Calculated properties

trigonal Ta₂N in P-31m, trigonal, diffusion of interstitial Cl, at rest Cl takes a site of N and pushes that atom out, at the highest saddle for diffusion within the (001) plane, Cl next to 6 Ta and 4 N
functional: r2SCAN
energy ħω of the lower of the two Cl modes transverse to the diffusion path (frozen lattice): 44 meV
energy ħω of the higher of the two Cl modes transverse to the diffusion path (frozen lattice): 59 meV

cubic OsAl in Pm-3m, cubic, Clᵢ, ground-state configuration, Cl adjacent to 2 Al and 4 Os
functional: r2SCAN
ħω_min of the three Cl normal modes (frozen host): 45 meV
second-lowest of the three local vibrational mode energies of Cl (host atoms fixed): 45 meV
energy of the highest of the three local vibrational modes of Cl in a frozen host lattice: 47 meV